Simulation summary

Si–Ge bond cleavage in Si(GeH3)(OH)2-GeH3 (a cluster model of SiGe) by aqueous F⁻ in the presence of NH4⁺, 3 additional explicit water molecules, 1 M preassociated etchant, associative pathway / ωB97M-V/SMD//B3LYP-D4 (remark: this method missed its lab check; the change with temperature is unreliable; ωB97M-V's barriers for Ge and SiGe are far above those from measured etch rates) / Gibbs energy barrier at 80 °C (largest rise from the reactants or any minimum reached first): 46.0 kJ/mol / log10 of the Eyring rate per bond in s⁻¹ (80 °C, 1 mol/L of preassociated etchant): 6.1
bare W(110) surface, reaction Hf(NEtMe)4 → Hf(NEtMe)3* + NEtMe* (Hf(NEtMe)4 = tetrakis(ethylmethylamido)hafnium) at a full inhibitor layer of acetic acid (bound by AcOH → C2H3O2* + ½ H2; 7.4 per nm²), less one molecule per cell,, A = 1.48 nm² per cell / optB88-vdW//r²SCAN+rVV10 (remark: not checked against measurements; from a constrained structure, not a true saddle; the inhibitors move aside, over an unknown barrier) / transition-state energy (relative to the separated reactants): 4.42 eV / activation barrier (from the adsorbed state): 5.20 eV / shift of the transition-state energy by the inhibitor (inhibited less uninhibited surface, each at its best site): 7.10 eV
Ir(111) with a quarter monolayer of O adsorbed at fcc hollows in a (2×2) pattern, Cl atom (in Cl5W; bonded to W; Cl-W 2.25 Å; one of 2 alike) of reacted WCl6 (split into Cl5W (on Ir and O) and Cl (on Ir)), θ = 0.98 nm⁻² / RPBE ΔSCF on r²SCAN+rVV10 geometries (remark: not checked against measurements; other products may be lower) / core-level Cl 2p3/2 binding-energy shift (relative to Cl bonded to W in gaseous WCl6, after adding the adsorbate-free surface's work function): -2.02 eV
Al2O3/cation-terminated In0.5Ga0.5As(001), In atom (bonded to 3 As at 2.67 to 2.72 Å and 1 In at 3.08 Å; 2.2 Å from the defect's centre; 6.1 Å into the In0.5Ga0.5As from the interface) at an As vacancy (charge +1; 4.8 Å into the In0.5Ga0.5As from the interface) in a stack / HSE06 ΔSCF (remark: atoms' shifts narrowly missed their lab check; one small model of the interface; the alloy is an ordered stand-in) / core-level In 3d binding-energy shift (relative to the same atom without the defect): 0.23 eV
HCOO* → CO2* + H* on Rh(111) precovered with 6.0 CO/nm², in-plane cell area 1.01 nm² / RPBE//rev-vdW-DF2 (remark: not checked against measurements) / reaction energy (each species adsorbed separately): -0.35 eV
amorphous In2O3, In atom (bonded to 6 O; 3.60 Å from the defect) at an O vacancy (charge +2; the missing O was bonded to 3 In; nearest metals In at 2.2 Å, In at 2.4 Å, In at 2.6 Å, In at 3.2 Å and In at 3.6 Å) / r2SCAN (remark: such values missed their lab check, which had only other elements; a learned potential made the glass) / quadrupole coupling C_Q of ¹¹⁵In: 218 MHz / field-gradient asymmetry η: 0.58
amorphous TiO2 with 4.1 OH/nm², reaction O-H* + Hf(NMe2)4 → O-Hf(NMe2)3* + HNMe2 (Hf(NMe2)4 = tetrakis(dimethylamido)hafnium) at a full inhibitor layer of trimethoxy(propyl)silane (bound by Si(nPr)(OMe)3 + H* → SiC5H13O2* + CH4O; 2.0 per nm²), less one molecule per cell,, A = 1.46 nm² per cell / rev-vdW-DF2//r²SCAN+rVV10 (remark: not checked against measurements; from a constrained structure, not a true saddle; one patch of a glass that a learned potential made) / transition-state energy (relative to the separated reactants): -0.70 eV / activation barrier (from the adsorbed state): 0.17 eV / shift of the transition-state energy by the inhibitor (inhibited less uninhibited surface, each at its best site): 1.07 eV
low-density amorphous InGaZnO4 (4.75 g/cm³), O atom (bonded to 1 In, 1 Ga and 1 Zn; 3.66 Å from the defect) at interstitial H (charge -1; as a hydroxyl; nearest metals Ga at 2.3 Å, In at 2.6 Å, Zn at 3.0 Å, Ga at 3.1 Å and In at 3.1 Å) / HSE06 on r²SCAN geometries (remark: such values missed their lab check; a learned potential made the glass; metals trap two of the electrons, and in HSE06 such forms are almost never as stable as charge +1) / quadrupole coupling C_Q of ¹⁷O: 5.17 MHz